First-principles data

ωB97M-V//ωB97X-D3(BJ) gives the gas-phase dissociation GeMe(SiH3)⁺ → Ge(SiH3)⁺ + CH3 (remark: not checked against measurements) a fragmentation energy at 0 K of 2.42 eV.
ωB97M-V//ωB97X-D3(BJ) gives the gas-phase dissociation Al(iBu)2⁺ → Al(iBu) + iBu⁺ (rearranged) (remark: not checked against measurements) a fragmentation energy at 0 K of 2.63 eV.
ωB97M-V//ωB97X-D3(BJ) gives the gas-phase dissociation CoOI2⁺ (rearranged) → CoOI⁺ (rearranged) + I (remark: not checked against measurements; includes a large, rough spin-orbit shift) a fragmentation energy at 0 K of 1.62 eV.
ωB97M-V//ωB97X-D3(BJ) predicts that the gas-phase dissociation PO(OMe)⁻ → P(OMe)⁻ + O (remark: not checked against measurements) has a fragmentation energy at 0 K of 6.74 eV.
ωB97M-V//ωB97X-D3(BJ) gives the gas-phase dissociation AsMe2(NCO)⁺ → AsMe2⁺ + NCO (remark: not checked against measurements) a fragmentation energy at 0 K of 2.64 eV.
ωB97M-V//ωB97X-D3(BJ) predicts that the gas-phase dissociation BOI⁺ → BO⁺ + I (remark: not checked against measurements) has a fragmentation energy at 0 K of 5.67 eV.
ωB97M-V//ωB97X-D3(BJ) predicts that the gas-phase dissociation RhCp(C2Me2)(CO)⁺ → Rh(C2Me2)(CO)⁺ + Cp (C2Me2: 2-butyne) (remark: not checked against measurements) has a fragmentation energy at 0 K of 3.47 eV.
ωB97M-V//ωB97X-D3(BJ) predicts that the Ir(CO)3⁻ + Cl dissociation channel of isolated IrCl(CO)3⁻ (remark: not checked against measurements) has a fragmentation energy at 0 K of 3.11 eV.